Calculated properties

rev-vdW-DF2 gives BCl* → B* + Cl* on Mo(321) a B-Cl distance in the transition state (breaking bond) of 2.16 Å, a magnitude of the transition state's imaginary frequency (rigid slab) of 104 cm-1, a net Bader charge on the adsorbate in the transition state of -1.00 e and a zero-point correction to the forward barrier of -0.01 eV.
LC-ωPBE-D3(BJ)/SMD//B3LYP-D4 with no outer waters and a literature proton hydration energy gives H⁺ dissociation from aqueous [YF4(H2O)3]⁻ to form [YF4(OH)(H2O)2]²⁻ (remark: the same calculation in ωB97M-V/SMD missed its lab check; the method's mean absolute error on like measurements is 4.1 log units) a pKa at 25 °C of 17.2.
r²SCAN+rVV10 predicts that AlHMe2 adsorbed on Ru(0001), with a full layer of H in fcc hollows (adsorbed without dissociation, 0.99/nm²) (remark: a bond of the surface opens) has a net Bader charge on the adsorbate of 0.40 e and a work function change on adsorption of -0.08 eV.
HSE06 on r²SCAN geometries gives an O atom (bonded to 2 In and 1 Zn; 3.56 Å from the defect) at interstitial H (charge -1; as a hydroxyl; nearest metals Ga at 2.4 Å, Ga at 2.5 Å, Zn at 2.5 Å, Zn at 2.7 Å and In at 2.9 Å) in low-density a-InGaZnO4 (ρ = 5.53 g/cm³) (remark: such values missed their lab check; a learned potential made the glass; metals trap two of the electrons, and in HSE06 such forms are almost never as stable as charge +1; includes a lasting rearrangement of the glass) a quadrupole coupling C_Q of ¹⁷O of 4.96 MHz.
rev-vdW-DF2//r²SCAN+rVV10 gives the reaction O-[C3H9Si]* + MoF6 → O-MoF5* + [C3H9Si]F at a full inhibitor layer of (dimethylamino)trimethylsilane (bound by SiMe3(NMe2) + H* → SiC3H9* + C2H7N; 2.8 per nm²), less one molecule per cell, on a-SiO2 (4.1 OH/nm²) (1.45 nm² periodic slab model) (remark: not checked against measurements; one patch of a glass that a learned potential made; the separated products may be too high; the slab has a lower form) a reaction energy (from the separated reactants to the separated products) of 0.00 eV.
hybrid DFT (HSE06) predicts that a Rh-for-Al substitution in corundum (alumina) (ground-state configuration in each charge state) (remark: the supercell may bias an open shell's anisotropy; not checked against measurements) has a lowest principal value of the elastic dipole (positive if it expands the crystal) (charge +1, Fermi level at the valence band top) of 5.8 eV, a middle principal value of the elastic dipole (positive if it expands the crystal) (charge +1, Fermi level at the valence band top) of 5.8 eV and a highest principal value of the elastic dipole (positive if it expands the crystal) (charge +1, Fermi level at the valence band top) of 13.1 eV.
scalar-relativistic r²SCAN predicts that a neutral S atom interacting with a neutral V atom in vacuum (spin-polarized (unrestricted), lowest state found) has a net number of unpaired spins (0.6 Å apart) of 3, a net number of unpaired spins (0.8 Å apart) of 3, a net number of unpaired spins (0.9 Å apart) of 5, a net number of unpaired spins (1 Å apart) of 5, a net number of unpaired spins (1.1 Å apart) of 5 and a net number of unpaired spins (1.2 Å apart) of 3.
optB86b-vdW predicts that a bilayer of α-In2Se3-type Ga2S3 (fourfold side down) in AbBcA BcCaB stacking (registry given bottom first, anions in caps) (remark: not checked against measurements) has an electrostatic potential step (vacuum above minus below) of -2779.0 mV, an interlayer shear mode of rigid layers of 16.7 cm-1 and an interlayer breathing mode of rigid layers of 28.1 cm-1.
transition-state theory on rev-vdW-DF2//r²SCAN+rVV10 gives the reaction Hf(NEtMe)4 → Hf(NEtMe)3* + NEtMe* (Hf(NEtMe)4 = tetrakis(ethylmethylamido)hafnium) on bare W(110) slab (1.13 nm² supercell, gas pressure 10 Pa) (remark: this method missed its lab check on sticking probabilities; crowded by its periodic images; with estimated vibrations) a log10 of the rate constant of the reaction from the adsorbed state in s⁻¹ (250 °C) of 7.8.
PBEsol on r²SCAN+rVV10 geometries gives Hf substituting for Al at the 180° domain wall on (10-10) in wurtzite AlN (IDB* zigzag wall, q = +1, 185 Å² of wall per defect) (remark: not checked against measurements; uncorrected for its images' field, which can attract the wall) a binding energy to the wall (positive if they attract) of 0.031 eV and a size of its energy difference between the two domains of 0.000 eV.
r²SCAN+rVV10 predicts that the reaction Si-O + H2O → Si-OH + H-O of one molecule with one Si-O bond in amorphous Zn2SiO4 (at one 1.59 Å bond picked for a low product, with the attacked Si bonded to 4 O, and the leaving O to 1 Si and 1 Zn at an angle of 145° to the bond) (remark: this method missed its lab check on reaction energies; a learned potential made the glass; other bonds change too; the search is unsure in glasses with a metal; the molecule splits at another bond first) has a free energy of reaction (each gas at 1 bar, 25 °C) of -1.51 eV, a free energy of reaction (each gas at 1 bar, 400 °C) of -0.85 eV and a free energy of reaction (each gas at 1 bar, 900 °C) of -0.01 eV.
LAK on r²SCAN geometries predicts that a Ga atom (bonded to 4 O; 3.47 Å from the defect) at interstitial H (charge -1; as H on metal; nearest metals Zn at 1.7 Å, In at 2.0 Å, Ga at 2.5 Å, Zn at 3.0 Å and In at 3.1 Å) in amorphous In-Ga-Zn-O (In:Ga:Zn = 4:2:3) (remark: such values missed their lab check; a learned potential made the glass; usually not the lowest form at this charge; includes a lasting rearrangement of the glass) has a quadrupole coupling C_Q of ⁷¹Ga of 16.0 MHz.
ωB97M-V//PBE0-D3(BJ) predicts that gaseous Pb(OMe)2 has a ground-state spin multiplicity of 1.
DFT (LDA) predicts that P21/c Hf0.5Zr0.5O2 co-doped with 12.5% Al and 6.25% Ce on the cation sublattice, charge-compensated by vacancies on 3.12% of O sites (0 GPa, Hf13Zr13Al4Ce2O62 quasirandom supercell, single configuration) (remark: not checked against measurements) has an energy relative to the polar Pca21 phase of -37.0 meV per formula unit.
r²SCAN+rVV10 predicts that the reaction O-H* + O-Hf(NEtMe)3* → (O)2Hf(NEtMe)2* + HNEtMe (later ligand exchange; following O-H* + Hf(NEtMe)4 → O-Hf(NEtMe)3* + HNEtMe; the grafted Hf is bonded to two O and one OH of the surface) on a-HfO2 with 6.7 OH/nm² (1.19 nm² simulation cell) (remark: not checked against measurements; one patch of a glass that a learned potential made) has a reaction energy (to the separated products, at the best site found) of 0.62 eV and a reaction energy (to the adsorbed products, before desorption) of -0.16 eV.
ωB97M-V/C-PCM//B3LYP-D4 with no outer waters gives the complex formation equilibrium [Ga(H2O)6]³⁺ + C4H5NO4²⁻ ⇄ [Ga(C4H5NO4)(H2O)3]⁺ + 3 H2O in aqueous medium (ligand, in any protonation state: L-aspartate) (remark: the same calculation in ωB97M-V/SMD missed its lab check) a log10 of the binding constant at 25 °C of 48.3.
optB88-vdW//rev-vdW-DF2 predicts that BH adsorbed on Ir(211) precovered with 14.6 F per nm² (1.09 nm² cell) (remark: the same calculation in rev-vdW-DF2 missed its lab check on clean surfaces; the layer rearranges into a higher form than its reference, and a lower one may exist; the layer has a lower arrangement that the search missed) has a formation energy (against BH3(g) and H2(g)) of -1.24 eV and a change in adsorption energy from the clean surface (positive if weaker) of 1.09 eV.
PBEsol on r²SCAN geometries predicts that vacancy-mediated migration of Li in nickel monosilicide (space group Pnma) (Si-site species + V_Si pair, cell setting b < a < c, chemical-potential range cut off by elemental precipitation or spontaneous vacancies, stability against other compounds not imposed) (remark: the same calculation in r2SCAN missed its lab check; diffusion in real samples may be far faster) has an activation energy of diffusion with equilibrium vacancies (Ni-rich) of 2.16 eV and an activation energy of diffusion with equilibrium vacancies (Si-rich) of 3.34 eV.
r²SCAN+rVV10 predicts that Re adatom on freestanding h-BN (monolayer) with a four-atom pore, made by removing one N and its three neighbours, with all 6 rim atoms replaced by O (at its adsorption site) (remark: this method missed its lab check) has a distance from the sheet's mid-plane of 2.33 Å.
rev-vdW-DF2 predicts that Si in place of one Ti atom 4.7 Å below the Si-terminated C54-TiSi2(111) surface (lattice parameters a < b < c) (remark: the clean surface is partly reconstructed) has a height of Si above the clean surface's top atoms of -4.98 Å, a displacement of Si from the lattice site of 0.49 Å, a distance from Si to the nearest Si of 2.42 Å, a distance from Si to the nearest Ti of 2.77 Å, a Bader charge of Si of -0.07 e and a largest displacement of a host atom of 0.23 Å.
r²SCAN-D4//ωB97X-D3(BJ) gives the gas-phase dissociative ionization e⁻ + PH2Me → PH2⁺ + CH3 + 2 e⁻ (remark: not checked against measurements) a thermochemical threshold energy at 0 K of 12.91 eV.
DFT (LDA) gives wz-GaN:Li,Hf with 2.08% Li and 4.17% Hf as percentages of all cation sites (σ = 0, monodomain, single SQS configuration, Ga45Hf2LiN48) (remark: not checked against measurements) a piezoelectric constant e33 of 0.95 C/m², a piezoelectric constant e31 of -0.48 C/m², a piezoelectric constant e15 of -0.31 C/m² and a piezoelectric constant e31,f of a clamped film of -0.75 C/m².
DD-PBE0 on r²SCAN geometries predicts that an Tl atom dissolved interstitially in amorphous InGaZnO4 (defect charge +3, EF at mid-gap, mean over cells (lowest-energy site in each)) (remark: not checked against measurements; a learned potential made the glass) has a solution energy (against a free Tl atom) of -2.94 eV.
DD-RSH-CAM gives F on O's site in cubic SrTiO3 (space group Pm-3m) (remark: a further charge may be stable; this method missed its lab check) a highest stable charge of 1 e and a lowest stable charge of 0.00 e.
r²SCAN+rVV10 predicts that a 4-atom Al cluster on bare β-Si3N4(0001) (most stable cluster geometry obtained, surface reaction not included) (remark: this method missed its lab check; the program warned about an electronic state; the surface is metastable, as it has a lower form) has a binding energy per atom against isolated adatoms (positive if bound) of -0.67 eV and an energy to detach one atom as an isolated adatom of -1.30 eV.
r²SCAN-D4/SMD//B3LYP-D4 predicts that Si-Si bond cleavage in Si(SiH3)(OH)F-SiH3 (a cluster model of silicon) by HF in aqueous solution (1 M etchant, 3 more waters treated explicitly, associative channel) (remark: this method missed its lab check) has a Gibbs energy of the reactant complex relative to the separated reactants (25 °C) of 14.7 kJ/mol, a Gibbs energy of the first transition state relative to the separated reactants (Si-F forms and 2 H transfers, 25 °C) of 27.4 kJ/mol, a Gibbs energy of the first intermediate relative to the separated reactants (adduct, 25 °C) of 20.9 kJ/mol, a Gibbs energy of the second transition state relative to the separated reactants (Si-Si breaks, 25 °C) of 69.7 kJ/mol, a Gibbs energy of the second intermediate relative to the separated reactants (with the bond broken and a new group on the center, 25 °C) of 50.4 kJ/mol and a Gibbs energy of the product complex relative to the separated reactants (25 °C) of -102.7 kJ/mol.
HSE06 on r²SCAN geometries predicts that a Ga atom (neighbours O at 1.82, 1.83 and 1.91 Å; nearest metal Ga at 3.07 Å; 1.82 Å from the defect) with the most spin in its sphere at an O vacancy (charge +1; the missing O was bonded to 1 Ga and 2 Zn; nearest metals Ga at 1.8 Å, Zn at 2.0 Å, Zn at 2.3 Å, Ga at 3.2 Å and Ga at 3.5 Å) in amorphous In-Ga-Zn oxide (In:Ga:Zn = 1:4:1) (remark: not checked against measurements; a learned potential made the glass; this method's Ga and In couplings were 30 to 70% too small in two measured radicals; the isotropic part lacks core polarization; this form is never the stable one in HSE06) has an isotropic ⁶⁹Ga hyperfine coupling of 1936 MHz, a principal ⁶⁹Ga hyperfine value (smallest in size) of 1870 MHz, a principal ⁶⁹Ga hyperfine value (middle in size) of 1871 MHz and a principal ⁶⁹Ga hyperfine value (largest in size) of 2067 MHz.
r²SCAN+rVV10//rev-vdW-DF2 gives the reaction Ni(acac)2* → Ni(acac)* + acac* on Al/Ni-terminated NiAl(110) precovered with 12.2 Al per nm² (1.64 nm² cell, acac: acetylacetonate) (remark: the same calculation in rev-vdW-DF2 missed its lab check on clean surfaces' barriers; the barrier may be far too high, as the path may not begin at the reactant's lowest pose; the saddle has no imaginary mode on a rigid slab; the saddle is mainly another motion than the bond's breaking; it binds differently on the clean surface; the clean surface's value is doubtful) an energy of the transition state less that on the clean surface, both relative to the gas of -1.39 eV.
ωB97M-V/SMD//B3LYP-D4 predicts that the first transition state in the aqueous cleavage of the Si-O bond of Si(CH2Cl)(OH)2-OSiH3 (a cluster model of a low-k film or a silane's monolayer) by HF with H3O⁺ (3 further explicit waters, etchant at 1 mol/L, its parts already together, associative path; at this point: Si-F forms and 3 H transfers) has a Si-O Wiberg bond order (bond to the leaving group) of 0.75, an intrinsic atomic orbital charge on the central Si of 1.82 e, an intrinsic atomic orbital charge on the leaving O of -1.00 e and a Si-F Wiberg bond order (forming bond) of 0.20.
LC-ωPBE-D3(BJ)/SMD//B3LYP-D4 with no outer waters predicts that the aqueous equilibrium [Ru(H2O)6]³⁺ + C10H12N2O8⁴⁻ ⇌ [Ru(C10H12N2O8)(H2O)]⁻ + 5 H2O (ligand, in any protonation state: ethylenediaminetetraacetate) (remark: the same calculation in ωB97M-V/SMD missed its lab check; the method's mean absolute error on like measurements is 8.8 log units) has a log10 of the binding constant at 25 °C of 77.7.
r²SCAN ΔSCF on r²SCAN+rVV10 geometries gives a surface Co atom (bonded to H and 9 Co, and to Si of the adsorbate; 0.1 Å above the adsorbate-free surface's top heavy atom; one of 3 alike) beside reacted SiH4 (split into SiH3 (on Co) and H (on Co)) on Co(0001) (clean surface) (areal coverage of 1.19 per square nanometer) (remark: its lab check passed, but had no case like this; other products may be lower; about the mean of a spin-split line) a core-level Co 2p3/2 binding-energy shift (relative to the substrate's own line) of 0.04 eV, an initial-state part of the Co 2p3/2 shift (relative to the substrate's own line) of -0.12 eV and a final-state (screening) part of the Co 2p3/2 shift (relative to the substrate's own line) of 0.16 eV.
LAK on r²SCAN geometries gives an O atom (bonded to 1 In and 2 Zn at 1.91 to 2.07 Å) in amorphous In-Ga-Zn-O (In:Ga:Zn = 3:1:2) (melt-quench model no. 5, without defects) (remark: such values missed their lab check; a learned potential made the glass) a quadrupole coupling C_Q of ¹⁷O of 3.97 MHz.